DFT results

| crystal | space group | system | method | work function [eV] |
|---|---|---|---|---|
| Ba-Zn-Al compound Ba₄Zn₃Al | Pmm2 | (010) face, outermost layer Ba₂ZnAl, subsurface Ba₂Zn₂ | r2SCAN meta-GGA | 2.84 |
| La6FeCoIn2 | I4mm | (001) surface, ending in La2In2 over La4Co | r2SCAN meta-GGA | 2.86 |
| Pt12Si5 | I4/m | (110) surface, ending in Pt over Si | r2SCAN meta-GGA | 5.10 |
| ordered W₀.₇₅Mo₀.₂₅ | P4/mmm | (100) face, outermost layer 2 W, subsurface WMo | r2SCAN meta-GGA | 4.88 |